First-principles data

At the DFT (r2SCAN) level, an SnS-type monolayer of SnTe (at +4% strain along the zigzag axis with the other axis held, in a form with the cell's two metals shifted opposite ways, on the polar form's lattice) (remark: not checked against measurements) shows an E − E_polar of 52.41 meV per 4-atom cell.

At the DFT (PBEsol) level, monolayer SnS in the SnS-type structure (at +2% strain along the armchair axis with the other axis held, in a form with no polar shift, on the polar form's lattice) (remark: not checked against measurements) shows an E − E_polar of 12.58 meV per 4-atom cell.

At the r2SCAN+rVV10 level, 2D GeSe (monolayer, SnS prototype) (at +4% biaxial strain, in a form with the polar displacement turned along the zigzag axis, on the polar form's lattice) (remark: not checked against measurements) shows an E − E_polar of 660.46 meV per 4-atom cell.

At the DFT (r2SCAN) level, 2D GeS (monolayer, SnS prototype) (at -2% strain along the armchair axis with the other axis held, in a form with the cell's two metals shifted opposite ways, on the polar form's lattice) (remark: not checked against measurements) shows an E − E_polar of 248.32 meV per 4-atom cell.

According to DFT (LDA), 2D SnSe (monolayer, SnS prototype) (unpolarized state clamped to the polar lattice, +1% equibiaxial strain) (remark: not checked against measurements) has an E − E_polar of 1.04 meV per 4-atom cell.